DFT results

α-cristobalite SiO2(101) with 4.9 single silanols per nm², band of the O-H stretch of weakly hydrogen-bonded OH bonded to Si (one mode per cell) at the reacting site before the step O-H* + Si(nPr)Cl3 → O-SiCl3* + C3H8, 1.6 nm² cell by DFT-PBEsol (remark: such values missed their lab check in r2SCAN+rVV10) => ω_harm 3493 cm⁻¹
orthorhombic Pca2_1 Hf0.5Zr0.5O2 with La and Al on 3.12% and 3.12% of the cation sites and compensating V_O on 1.56% of the O sites, 0 GPa, Hf15Zr15LaAlO63 quasirandom supercell, single configuration by hybrid DFT (HSE06) (remark: not checked against measurements) => calculated band-gap energy (counting any defect levels) 5.09 eV
clean tungsten (110) surface, reaction Mo(CO)6 → Mo(CO)5* + CO* at a full inhibitor layer of trimethoxy(propyl)silane (bound by Si(nPr)(OMe)3 → SiC5H13O2* + CH2O* + ½ H2; 2.0 per nm²), less one molecule per cell,, 1.48 nm² periodic slab model by optB88-vdW//r2SCAN+rVV10 (remark: not checked against measurements; from a constrained structure, not a true saddle; the reference layer relaxed to a lower form) => transition-state level, with the zero of energy at the separated reactants -3.88 eV, TS energy on the inhibited surface relative to that on the uninhibited surface, each at its best site 0.62 eV
Sr4In2N in I41/amd, r2SCAN structure by hybrid DFT (HSE06) => ⟨vF⟩ 4.31 ×10⁵ m/s
a single Pb adatom on monolayer MoS2 by r2SCAN+rVV10 (remark: this method missed its lab check on metal adatoms) => Ead, free-atom reference (negative for exothermic adsorption) -1.110 eV
D019 Mg0.25Cd0.75 in P6_3/mmc, r²SCAN geometry by r2SCAN+SOC => ⟨vF⟩ 11.5 ×10⁵ m/s
gaseous AlH3(CO) by PBE0-D3(BJ) => dipole moment 1.93 D, E_HOMO -8.32 eV, calculated HOMO-LUMO separation 6.13 eV, ZPVE 70.0 kJ/mol, standard molar entropy S°_m(298 K) 284 J/(mol K), wavenumber of the strongest IR-active mode in the harmonic approximation 704 cm⁻¹
Sc-doped wurtzite AlN with Sc on 37.5% of cation sites, zero external stress, single Al30Sc18N48 SQS cell, concerted ferroelectric switching via layered hexagonal geometry by DFT (LDA) (remark: the same calculation in r2SCAN+rVV10 missed its lab check; probably an upper bound; real films switch at far lower fields) => forward-switching intrinsic Ec, from the steepest gradient of the energy–polarization path 5.7 MV/cm, homogeneous-switching coercive field from the path's steepest slope, backward 5.8 MV/cm
gas-phase reaction GeCl4 + N2H4 → GeCl3NHNH2 + HCl by transition-state theory with Eckart tunneling on PBE0-D3(BJ)//ωB97X-D3(BJ) (remark: the same calculation in ωB97M-V missed its lab check on rates) => log₁₀ of the second-order rate constant (cm³ molecule⁻¹ s⁻¹) in the infinite-pressure limit at 100 °C -20.0, log₁₀ of the second-order rate constant (cm³ molecule⁻¹ s⁻¹) in the infinite-pressure limit at 200 °C -18.8, log₁₀ of the second-order rate constant (cm³ molecule⁻¹ s⁻¹) in the infinite-pressure limit at 300 °C -17.9, log₁₀ of the second-order rate constant (cm³ molecule⁻¹ s⁻¹) in the infinite-pressure limit at 400 °C -17.3
a-Si3N4 slab terminated by NH2 (4.3 nm⁻²) and NH (4.3 nm⁻²), reaction N-H* + Hf(MeCp)2Me(OMe) → N-Hf(MeCp)2Me* + MeOH (Hf(MeCp)2Me(OMe) = methoxo(methyl)bis(methylcyclopentadienyl)hafnium) at a full inhibitor layer of acetic acid (bound by AcOH + NH2* → C2H3O2* + NH3; 4.3 per nm²), 1.16 nm² periodic slab model by ωB97M-V//r2SCAN+rVV10 (remark: not checked against measurements; a spectator ligand has slipped on or left its metal; its edge-sharing tetrahedra may be unusually reactive; one patch of a glass that a learned potential made; the slab has a lower form) => transition-state level, with the zero of energy at the separated reactants 1.37 eV, transition-state energy relative to the adsorbed state 2.35 eV, TS energy on the inhibited surface relative to that on the uninhibited surface, each at its best site 1.54 eV, reaction energy before product desorption, relative to the separated reactants 0.92 eV, E(separated products) − E(separated reactants) 1.79 eV
bare (100) face of TiN, MoCl5 adsorbed on a full inhibitor layer of trimethoxy(phenyl)silane (bound by SiPh(OMe)3 → SiC8H11O2* + CH3O*; 1.1 per nm²), 1.78 nm² periodic slab model by r2SCAN+rVV10 (remark: not checked against measurements; its electronic state is in doubt) => molecular ΔE_ads (negative for binding) -7.10 eV
gas-phase dissociation Rh(MeCp)(C4H6)⁺ → Rh(MeCp)⁺ + 1,3-C4H6, ligand: butadiene by ωB97M-V//ωB97X-D3(BJ) (remark: not checked against measurements) => ΔE_diss(0 K) 2.77 eV
bare WC(0001), ending in W versus methylated amorphous SiO2 (a model of SiOCH), with 2.8 Si-CH3 and 1.4 OH per nm², initial uptake of bis(ethylcyclopentadienyl)ruthenium after the inhibitor aniline (100 Pa; a layer with a one-molecule gap in each cell wherever it stays), precursor supplied at 10 Pa by transition-state theory on r2SCAN+rVV10 (no better than guessing on published processes) (remark: this method missed its lab check on sticking probabilities; first steps on ideal surfaces, not a film's selectivity; one patch of a glass that a learned potential made; the slab may have a lower form; this approach missed its lab check on selectivity; uptake on SiOCH is rough; uptake on WC(0001) may be too high) => log₁₀ of the uptake-rate ratio of WC(0001) to SiOCH at 250 °C 18.6, log₁₀ of the uptake-rate ratio of WC(0001) to SiOCH at 350 °C 15.6
the reaction CH3CH2OH* + Cl* → CH3CH2O* + HCl* on Mo(110) by rev-vdW-DF2 (remark: not checked against measurements) => ΔE_rxn (species adsorbed separately) 0.88 eV
the gas-phase reaction Cu(dmap) → Cu + dmap, dmap: 1-dimethylamino-2-propoxo by ωB97M-V//PBE0-D3(BJ) in PySCF (remark: not checked against measurements) => BDE at 298 K 303.2 kJ/mol
cleavage of iodine from surface-bound CH3I, with CH3 and I both staying adsorbed, on Mo3Si(110) terminated by silicon by RPBE//rev-vdW-DF2 => transition-state energy relative to the adsorbed reactant 0.88 eV, saddle-point energy with respect to the gaseous reactant 0.74 eV